| compound | space group | system | method | remark | result |
|---|---|---|---|---|---|
| amorphous InGaZnO4 with 6.9 OH per nm² | - | band of the Hf-O stretch of O bonded to Hf and two Zn (mixed with the symmetric Zn-O stretch of O bonded to Hf and two Zn; one mode per cell) at the reacting site before the step O-H* + O-HfCl3* → (O)2HfCl2* + HCl (earlier: HfCl4 binds at O-H and loses Cl as HCl), 1.2 nm² cell | rev-vdW-DF2 | such values missed their lab check in r2SCAN+rVV10; one small patch, and a learned potential made the glass | band position (harmonic approximation) 706 1/cm |
| α-Al2O3(0001) surface without adsorbates | - | band of the Al-O stretch of O bonded to two Al and Hf (one mode per cell) at the reacting site after the step HfCl4 → HfCl3* + Cl*, lateral cell size 1.4 nm² | rev-vdW-DF2 | such values missed their lab check in r2SCAN+rVV10; other bonds also changed, which the equation doesn't show; the product may have lower forms; less sure, as it couples to atoms that were held | band position (harmonic approximation) 720 1/cm |
| (101)-oriented alpha-cristobalite SiO2 with 4.9 Q3 Si-OH surface sites per nm² | - | band of the O-H stretch of weakly hydrogen-bonded OH bonded to Si (the higher in wavenumber of 2 such; 2 modes per cell) at the reacting site before the step Sn-O-H* + HfCl4 → Sn-O-HfCl3* + HCl (earlier: SnCl4 binds at O-H and loses Cl as HCl, then H2O replaces the grafted group's Cl with OH, releasing HCl (three times)), lateral cell size 1.6 nm² | r2SCAN+rVV10 | such values missed their lab check in r2SCAN+rVV10 | intensity-weighted centroid of the harmonic frequencies 3764 1/cm; harmonic frequency with H replaced by D 2741 1/cm |
| bare Mo(110) | - | band of the rock of CH3 bonded to C (mixed with the symmetric N-C stretch of CH bonded to two C and N; the 5th highest in wavenumber of 8 such; one mode per cell) at the reacting site after the step SiH3(NiPr2) → SiH3* + NiPr2*, 1.1 nm² cell | rev-vdW-DF2 | such values missed their lab check in r2SCAN+rVV10; the product may have lower forms | band position (harmonic approximation) 637 1/cm |
| wurtzite GaN | P63mc | Cd on Ga's site next to Si on Ga's site, charge 0, C1 symmetry, local vibrational mode: the 5th highest of 10 found about its light atoms, mostly of atoms other than the defect's Si, in a phonon gap | r²SCAN | its lab check passed, but had no case like this; the defect has a further local mode, which wasn't calculated | harmonic wavenumber ν̃ 523 1/cm |
| hydroxylated m-HfO2(-111) with 2.3 terminal and 2.3 bridging OH groups per nm² | - | band of the Hf-O stretch of O bonded to two Hf and Ru (the lower in wavenumber of 2 such; one mode per cell) at the reacting site after the step O-H* + RuCp2 → O-Ru(C5H5)* + CpH, lateral cell size 1.3 nm² | r2SCAN+rVV10 | such values missed their lab check in r2SCAN+rVV10; the product may have lower forms; less sure, as it couples to atoms that were held | band position (harmonic approximation) 513 1/cm |
| ruthenium(0001) carrying a quarter monolayer of oxygen in hcp hollows, (2×2) | - | band of the C-H stretch of CH3 bonded to N (the 3rd highest in wavenumber of 3 such; one mode per cell) at the reacting site after the step Ti(NMe2)4 → Ti(NMe2)3* + NMe2*, lateral cell size 1.0 nm² | rev-vdW-DF2 | such values missed their lab check in r2SCAN+rVV10; the product may have lower forms | band position (harmonic approximation) 2539 1/cm |
| diamond-cubic Ge | Fd-3m, #227 | O at an interstitial site next to a substitutional P impurity (O_i–P_Ge), at the measured lattice, charge +1, Cs symmetry, local vibrational mode: the 2nd highest of 4 | RPBE | - | harmonic mode frequency ω (64-site supercell, Brillouin zone sampled at one point) 427 1/cm |
| Si(001)-2×1 surface without adsorbates | - | band of the Ge-B stretch of BH2 bonded to two Ge (the lower in wavenumber of 2 such; one mode per cell) at the reacting site after the step BH3(g) → BH2* + H* (at the two atoms of one dimer (bare Ge and bare Ge)), lateral cell size 2.4 nm² | r2SCAN+rVV10 | the product may have lower forms | band position (harmonic approximation) 331 1/cm; harmonic frequency with H replaced by D 308 1/cm |
| monoclinic ZrO2 | P21/c | N on O's site next to Ti on Zr's site, charge +4, at a 3-fold site of O, C1 symmetry, local vibrational mode: the 2nd highest of 2, an asymmetric O-N-O stretch | PBEsol at r2SCAN's lattice | its lab check passed, but had no case like this | harmonic wavenumber ν̃ 918 1/cm |
| ordered Hf0.5Zr0.5O2 | Pc, #7 | Sr on the Hf site next to C on the O site (Sr_Hf–C_O), polar orthorhombic phase, Hf and Zr in alternate (001) planes, charge -1, at a 3-fold site of O, C1 symmetry, local vibrational mode: the 2nd highest of 2, an asymmetric Hf-C-Zr stretch | RPBE at r2SCAN's lattice | its lab check passed, but had no case like this; may lie within the host's longitudinal optical band | harmonic wavenumber ν̃ 776 1/cm |
| zincblende InP | - | antisite P on the In sublattice next to Mg on the In site (P_In–Mg_In), charge +1, Cs symmetry, local vibrational mode: the 6th highest of 12 found about its light atoms, mostly of atoms other than the defect's P and Mg, in a phonon gap | r²SCAN | its lab check passed, but had no case like this; further local modes may be missing | harmonic wavenumber ν̃ 263 1/cm; vibrational frequency in the harmonic approximation with magnesium-26 rather than magnesium-24 in the defect center 262 1/cm |